{"formula": "distrontium stannate", "sg": "Cmce, #64", "case": "sulfur-on-oxygen substitution (4-fold site), site fraction 1/16", "xc": "HSE06", "unit-cell parameter a [Å]": 5.954, "cell length b [Å]": 12.29, "unit-cell edge length c [Å]": 5.995, "avg. dopant–NN distance (2 neighbors) [Å]": 2.459, "change in cell volume per atom [%]": 5.805}
{"formula": "strontium copper oxide SrCu₂O₃", "sg": "Cmmm, #65", "case": "indium-on-strontium substitution, site fraction 1/6", "xc": "r²SCAN", "unit-cell parameter a [Å]": 3.938, "cell length b [Å]": 11.43, "unit-cell edge length c [Å]": 3.423, "avg. dopant–NN distance (8 neighbors) [Å]": 2.397, "change in cell volume per atom [%]": -2.695}